crystal & space group & theory & result \\
\hline
CsKOHI & #11 & r²SCAN+rVV10 & electron effective mass at 4° from the a axis 0.36 m_e; m$_e$* perpendicular to that axis 0.40 m_e \\
C$_{15}$H$_{12}$N$_2$O$_2$S & #4 & r²SCAN+rVV10 & electron effective mass along a 5.8 m_e; electron effective mass along b 11 m_e \\
C$_{13}$H$_{18}$ClNO & #2 & r²SCAN+rVV10 & electron effective mass along a 1.8 m_e \\
ZnCa$_2$PN & #11 & r2SCAN & electron effective mass along b 0.76 m_e; electron effective mass m* along a direction tilted 19° from the reciprocal axis a* 0.90 m_e; m$_e$* at 19° from c 1.4 m_e \\
AcYGeO$_5$ & #15 & r2SCAN & electron effective mass m* along a direction tilted 10° from the reciprocal axis a* 0.38 m_e; electron effective mass along b 0.40 m_e; m$_e$* at 10° from c 0.43 m_e \\
C$_{14}$H$_8$Cl$_5$O$_3$PS & #2 & r²SCAN+rVV10 & electron m* at 15° relative to [1−1−1] 2.4 m_e; electron effective mass m* along a direction tilted 17° from the reciprocal axis a* 5.3 m_e; electron m* at 19° relative to [01−1] 7.1 m_e \\
Np$_2$ScCs$_3$Te$_6$ & #12 & r²SCAN+rVV10 & electron effective mass along b 0.37 m_e; electron effective mass m* along a direction tilted 6° from the reciprocal axis a* 0.50 m_e; m$_e$* at 6° from c 0.79 m_e \\
FePtCl$_6$·6H$_2$O & #2 & r²SCAN+U+rVV10 & electron effective mass at 18° from the a axis 44 m_e; electron m* at 18° relative to [01−1] 48 m_e \\
MgSO$_3$ & #14 & r2SCAN & electron effective mass at 3° from the a axis 2.4 m_e; electron effective mass along b 5.2 m_e; effective mass of electrons at an angle of 3° to the normal of the ab plane 12 m_e \\
SnY$_3$K$_3$S$_8$ & #166 & r²SCAN+rVV10 & electron effective mass in the ab plane 0.28 m_e; electron effective mass along the c axis 1.4 m_e \\
Li2AgCuS2 & Ibam & r2SCAN & electron effective mass along a 0.43 m_e; electron effective mass along b 0.52 m_e; electron effective mass along the c axis 0.57 m_e \\
TbPm$_3$Cs$_4$Se$_8$ & #166 & r²SCAN+rVV10 & electron effective mass in the ab plane 0.46 m_e; electron effective mass along the c axis 0.61 m_e \\